Calculated properties

HSE06 ΔSCF on r²SCAN+rVV10 geometries predicts that a C atom (in a molecule with no bond to the surface; bonded to 2 H, C and Zn; one of 2 alike) of intact adsorbed ZnEt2 on SiO₂(101) (α-cristobalite, OSiMe3: 2.4 nm⁻², OH: 2.4 nm⁻²) (coverage 0.61 × 10¹⁴ cm⁻²) (remark: its lab check passed, but had no case like this; one of several forms of this termination) has a core-level C 1s binding energy (from the vacuum level of the adsorbate-free surface, calibrated to one measured line) of 288.21 eV.
PBEsol ΔSCF on r²SCAN+rVV10 geometries gives a C atom (in C11H24N3Zr; bonded to 3 H and N; one of 6 alike) of reacted ZrCp(NMe2)3 (turned into C11H24N3Zr (with H from the slab, on O)) on non-crystalline Al₂O₃ carrying 7.2 OH per nm² of surface (coverage 0.45 × 10¹⁴ cm⁻²) (remark: its lab check passed, but had no case like this; one small patch, and a learned potential made the glass; the surface is metastable, as it has a lower form; other products may be lower) a core-level C 1s binding energy (from the vacuum level of the adsorbate-free surface, calibrated to one measured line) of 290.73 eV.
HSE06 ΔSCF on r²SCAN+rVV10 geometries predicts that a C atom (bonded to F and 2 C; one of 2 alike) of intact adsorbed hexafluorobutadiene on pristine Si₀.₅Ge₀.₅(100) with buckled dimers in a p(2×2) arrangement (coverage 0.82 × 10¹⁴ cm⁻²) (remark: its lab check passed, but had no case like this; one random arrangement of the alloy; less sure, as electrons probably drifted into a level that the hole pulls down) has a core-level C 1s binding energy (from the vacuum level of the adsorbate-free surface, calibrated to one measured line) of 291.97 eV.
r²SCAN ΔSCF on r²SCAN+rVV10 geometries predicts that a C atom (bonded to 2 H, C and Si) of intact adsorbed Si(nPr)Cl3 on (1̄11)-oriented monoclinic ZrO₂ after surface hydroxylation (4.5 × 10¹⁴ OH/cm² in bridging sites) (coverage 0.75 × 10¹⁴ cm⁻²) (remark: its lab check passed, but had no case like this; partly dissociated, with a bond stretched by over 18%; at best metastable, as a reacted form is lower; a bond of the surface opens) has a core-level C 1s binding energy (from the vacuum level of the adsorbate-free surface, calibrated to one measured line) of 288.26 eV.
PBEsol ΔSCF on r²SCAN+rVV10 geometries gives a C atom (in C12H30HfN3; bonded to 3 H and C; one of 6 alike) of reacted Hf(NEt2)4 (split into C12H30HfN3 (on O) and C4H10N (on Mo)) on Mo(110) with half a monolayer of O adsorbed at three-fold hollows in a (2×1) pattern (coverage 0.55 × 10¹⁴ cm⁻²) (remark: its lab check passed, but had no case like this; other products may be lower) a core-level C 1s binding energy (from the Fermi level, calibrated to one measured line) of 284.54 eV.
PBEsol ΔSCF on r²SCAN+rVV10 geometries gives a C atom (bonded to 3 H and C; one of 2 alike) of intact adsorbed AlMe2(OiPr) on β-Si₃N₄(0001) surface with 6.0 F and 6.0 NH per nm² (coverage 0.67 × 10¹⁴ cm⁻²) (remark: its lab check passed, but had no case like this; at best metastable, as a reacted form is lower) a core-level C 1s binding energy (from the vacuum level of the adsorbate-free surface, calibrated to one measured line) of 289.51 eV.
r²SCAN ΔSCF on r²SCAN+rVV10 geometries predicts that a C atom (bonded to 3 H and N; one of 2 alike) of intact adsorbed HNMe2 on (001)-oriented monoclinic HfO₂ after surface hydroxylation (7.6 × 10¹⁴ OH/cm² in bridging sites) (coverage 0.95 × 10¹⁴ cm⁻²) (remark: its lab check passed, but had no case like this) has a core-level C 1s binding energy (from the vacuum level of the adsorbate-free surface, calibrated to one measured line) of 290.60 eV.
r²SCAN ΔSCF on r²SCAN+rVV10 geometries gives a C atom (bonded to 3 H and C; one of 3 alike) of intact adsorbed tBuNH2 on bare Cu(111) slab (coverage 1.14 × 10¹⁴ cm⁻²) (remark: its lab check passed, but had no case like this; the hole is probably overscreened in this small cell) a core-level C 1s binding energy (from the Fermi level, calibrated to one measured line) of 284.90 eV.
r²SCAN ΔSCF on r²SCAN+rVV10 geometries gives a C atom (bonded to 3 H and Si; one of 3 alike) of intact adsorbed trimethyl(pyrrolidino)silane on bare W(110) (coverage 0.88 per nm²) (remark: its lab check passed, but had no case like this) a core-level C 1s binding energy (from the Fermi level, calibrated to one measured line) of 284.24 eV.